Computed values

Task: estimate the r2SCAN+SOC result for the (110) surface of ScAgZnAl (F-43m) (6.8 Å film).
Answer: DOS within ~0.2 eV of E_F 0.594 states/eV per atom

Q: What does PBEsol give for neutral O in an interstitial position (O_i) in rhombohedral CdRhF6 (No. 148) (simulation box of 32 atoms)?
A: The calculated largest gap near E_F is 1.412 eV and the calculated energy of the lowest unoccupied state relative to the highest occupied state is 0.000 eV.

Q: What does r2SCAN+rVV10 give for Hg replacing In (HgIn) (site 2 of 3) in rhombohedral ordered In0.375Ga0.5Al0.125N (No. 160) (1 in every 9 substituted) (remark: doubtful)?
A: The M_tot per cell is 0.120 Bohr magnetons and the highest spin moment of any atom is 0.042 Bohr magnetons.

Task: estimate the PBEsol result for cubic Y2ZnIn (1 1 0) (No. 225) (d_slab = 7.7 Å).
Answer: γ_surf 1.10 J m⁻²